crystal & case & functional & remark & N↑ − N↓ in the atom's Voronoi cell [electrons] \\
\hline
c-elemental silicon & substitutional cobalt impurity (Co_Si), charge -2, spin 3/2, about Td symmetry, nucleus: Si with 4 Si at 2.35 to 2.36 Å, 3.84 Å from the atom with the most spin, mean of 12 alike & PBEsol on HSE06 geometries & sensitive to the k-mesh & 0.026 \\